First-principles data

Within revPBE, the (100) surface of B3As2Sb in Imm2 (6.9 Å film) is found to have an electron affinity (EA) of 4.59 eV.
An atomically thin sheet of GeSb2Te4 in R3m (number of layers: 2) was studied in r2SCAN (remark: doubtful), where its electron affinity (EA) equals 5.14 eV.
Within PBEsol, an atomically thin sheet of Al2SeS in R3m (number of layers: 2) (remark: doubtful) is found to have an electron affinity (EA) of 4.16 eV.
Within TPSS, TiSiN2O (0 1 0) in Cc (t_film = 5.8 Å) is found to have an electron affinity (EA) of 3.17 eV.
CuPt-ordered GaAlAs2 (11-20) (t_film = 6.0 Å) was studied in HSE06, where its electron affinity (EA) equals 4.78 eV.
Within PBE0@PBE, HfOS (0 0 1) in P2_13 (t_film = 11.3 Å) is found to have an electron affinity (EA) of 2.06 eV.
Within optB88-vdW, Ge (0 0 1) (hydrogen-terminated film, 5.7 Å thick) is found to have an electron affinity (EA) of 3.42 eV.
A sheet of SnPtSe4 in C2/m (1 layer) was studied in HSEsol, where its electron affinity (EA) equals 4.63 eV.